- Co/Si-terminated CoSi2(110) with adsorbed CH3I: rev-vdW-DF2 d(I_ads–Co_surf), shortest 2.61 Å, length of the C–H bond in the adsorbed state 1.09 Å, length of the C–I bond in the adsorbed state 2.17 Å
- amorphous InGaZnO4 surface bearing 6.9 OH groups per nm², reaction O-[C3H9Si]* + HfCl4 → O-HfCl3* + [C3H9Si]Cl at a full inhibitor layer of (dimethylamino)trimethylsilane (bound by SiMe3(NMe2) + H* → SiC3H9* + C2H7N; 3.4 per nm²), less one molecule per cell,, lateral cell area 1.16 nm², under 10 Pa of gas: transition-state theory on ωB97M-V//r2SCAN+rVV10 (remark: not checked against measurements; includes a rearrangement of the surface; one patch of a glass that a learned potential made; the slab has a lower form; with estimated vibrations) log10 of the site-normalised net rate (s⁻¹) at 150 °C, parallel reactions not considered -6.6, log10 of the site-normalised net rate (s⁻¹) at 250 °C, parallel reactions not considered -5.5, log10 of the site-normalised net rate (s⁻¹) at 350 °C, parallel reactions not considered -4.7
- SiO2 [P3121], α-quartz structure, in tension along [10-1-1], other stresses relaxed: RPBE (remark: the structure may change to another form before the highest stress; the indices depend on the axes' setting, which may be turned 180° about c from the usual one) true tensile stress σ at ε = 27.5% 41.9 GPa, true tensile stress σ at ε = 28.9% 42.0 GPa, true tensile stress σ at ε = 30% 41.7 GPa, true tensile stress σ at ε = 31.2% 41.2 GPa, true tensile stress σ at ε = 32.5% 39.5 GPa
- Ge(001)–GeO2 interface model 2, Ge atom (bonded to 2 O at 1.76 to 1.79 Å and 2 Ge at 2.44 to 2.54 Å; 0.5 Å into the amorphous GeO2 from the interface) in a stack: HSE06 ΔSCF (remark: atoms' shifts narrowly missed their lab check; one small model of the interface; includes this model's interface dipole) Ge 2p core-level shift with respect to the mean binding energy in the germanium interior 0.82 eV
- Cl substituting for Si at the coincidence interface of tetragonal MoSi2(110) with Si-terminated 3C-SiC(111), 1 solute per 0.71 nm², 4:9 surface unit cell match, twist angle 0.1°, SiC strain -2% and -2.3%: r²SCAN (remark: not checked against measurements; an idealized interface, with no sites tried inside the SiC) E_seg^FS, substitutional solute from bulk MoSi2 to the MoSi2 fracture surface (negative = bound) -4.95 eV
- missing oxygen atom in the amorphous Ga2O3 network, 180-atom supercell, sample 2: HISS + transition-state theory with r2SCAN prefactors (remark: a learned potential made the glass; not checked against measurements) lg(D / cm² s⁻¹) at 100 °C, Fermi level at E_C, with trapping at charge 0 -45.3, lg(D / cm² s⁻¹) at 200 °C, Fermi level at E_C, with trapping at charge 0 -35.9, lg(D / cm² s⁻¹) at 300 °C, Fermi level at E_C, with trapping at charge 0 -29.8, lg(D / cm² s⁻¹) at 400 °C, Fermi level at E_C, with trapping at charge 0 -25.5
- Si–Ag pair (neutral atoms, isolated), spin-polarized (unrestricted), lowest state found: scalar-relativistic Hartree-Fock (remark: unlike r2SCAN's) net unpaired electron count at an internuclear distance of 1.6 Å 3, net unpaired electron count at an internuclear distance of 1.8 Å 3, net unpaired electron count at an internuclear distance of 2 Å 3, net unpaired electron count at an internuclear distance of 2.2 Å 3
- GaN(0001), with OH on three in four of the top Ga atoms and H2O on the rest, reaction OH* + aniline → NHPh* + H2O, 1.05 nm² cell: optB88-vdW//r2SCAN+rVV10 (remark: not checked against measurements; other bonds change too; the polar slab has an unscreened field; the slab has a lower form) reaction energy with the products still adsorbed, referenced to the separated reactants -0.30 eV, overall energy change of reaction from isolated reactants to isolated products 0.44 eV, energy cost of desorbing the volatile by-product 0.74 eV
- amorphous HfO2 with 6.7 OH per nm², bis(ethylcyclopentadienyl)ruthenium adsorbed on a full inhibitor layer of acetylacetone (enol) (bound by Hacac + OH* → C5H7O2* + H2O; 3.3 per nm²), 1.19 nm² cell: r2SCAN+rVV10 (remark: not checked against measurements; crowded by its periodic images; one patch of a glass that a learned potential made) adsorption energy for molecular (undissociated) adsorption, negative if favorable -0.82 eV
- the aqueous cleavage of the Si-Ge bond of SiH2(GeH3)-GeH3 (a cluster model of SiGe) by NH2O⁻, 3 further explicit waters, etchant at 1 mol/L, associative path: ωB97M-V/C-PCM//B3LYP-D4 (remark: this method missed its lab check) ΔG of the reactant complex vs. separated reactants (25 °C) 26.2 kJ/mol, free-energy difference at 25 °C (first intermediate, an adduct, minus separated reactants) -5.3 kJ/mol, Gibbs free energy of TS2 (Si–Ge bond cleavage) relative to the separated reactants at 25 °C 48.0 kJ/mol, free energy of intermediate 2, with the bond cleaved and a new group on the centre, relative to the isolated reactants at 25 °C 2.9 kJ/mol, ΔG(TS3) vs. separated reactants (Si–O formation, H transfer, 25 °C) 24.3 kJ/mol, Gibbs free energy of the product complex relative to the separated reactants at 25 °C -59.0 kJ/mol
- an isolated pair of neutral Li and Te atoms, lowest electronic state found, head-on collision, by centre-of-mass energy: scalar-relativistic r2SCAN (remark: not checked against measurements) minimum internuclear distance at a collision energy of 1000 eV 0.337 Å, minimum internuclear distance at a collision energy of 3000 eV 0.2042 Å
- the gas-phase dissociation CuCl(OH2)⁻ (in loosely held pieces) → CuCl⁻ + H2O: ωB97M-V//ωB97X-D3(BJ) (remark: not checked against measurements) 0 K dissociation energy 0.42 eV
- reaction SiH2Cl2(g) → 1/2 Si(s) + 1/2 SiCl4(g) + H2(g): r2SCAN+rVV10//rev-vdW-DF2 (remark: not checked against measurements) electronic energy of reaction -0.09 eV, Δ_rG at 200 °C, p_i = 1 bar for every gas -0.27 eV, Δ_rG at 300 °C, p_i = 1 bar for every gas -0.30 eV, Δ_rG at 400 °C, p_i = 1 bar for every gas -0.33 eV
- ZnTe [F-43m], C on Zn's site: HSE06 upper limit of the stable charge-state range 2 e, lower limit of the stable charge states -3 e
- amorphous In-Ga-Zn oxide (In:Ga:Zn = 1:3:6), Zn atom (neighbours O at 1.90, 1.96 and 1.99 Å; nearest metal Zn at 2.64 Å; 1.96 Å from the defect) at an O vacancy (charge +1; the missing O was bonded to 4 Zn; nearest metals Zn at 1.9 Å, Zn at 2.0 Å, Zn at 2.8 Å, Zn at 2.9 Å and Zn at 3.2 Å): HSE06 on r2SCAN geometries (remark: a learned potential made the glass; this form is never the stable one in HSE06) spin-up minus spin-down s-electron count in the atomic PAW sphere 0.057 electrons, atomic p spin population (PAW sphere) 0.051 electrons, d-projected spin population within the atomic PAW sphere 0.011 electrons
- V3GeC [Cmcm], r2SCAN structure, axes a < c < b: r2SCAN+SOC + Boltzmann transport with a constant mean free path (remark: the same calculation in r2SCAN missed its lab check; so anisotropic that a polycrystal's value can lie far from the mean) effective carrier density derived from the magnitude of the averaged Hall coefficient at 295 K 2.15 ×10²² cm⁻³, Hall mobility per nanometre of carrier mean free path (T = 295 K) 1.89 cm²/Vs